With PET-OMAD-S (machine-learned potential), we obtain for HgTe2Zr (#166) an average volume per atom of 28.0 Å³/atom.